LDA run on rutile VO2 (P42/mnm), +1% uniaxial strain along [100] finished: magnetic moment per atom = 0.28 Bohr magnetons per atom
PBE run on TaV2 Laves phase (Fd-3m, no. 227), +3.6% biaxial strain in the (001) plane finished: mass per unit volume = 10.06 g cm⁻³, ⟨dNN⟩ = 2.637 Å, shortest Ta nearest-neighbour distance = 2.878 Å, maximum first-shell Ta–neighbour separation r_max = 3.122 Å, ε⊥ (normal to the (001) plane) = -4.115 %
PBEsol run on TiMo (R-3m, no. 166) finished: DOS within ~0.2 eV of EF = 1.237 states/eV per atom, average band velocity magnitude at EF = 4.176 10⁵ m/s, E − E(Cmmm) = 267.9 meV per atom
PBEsol run on CuCoS2 (R-3m, no. 166) finished: atomic volume = 15.5 Å^3/atom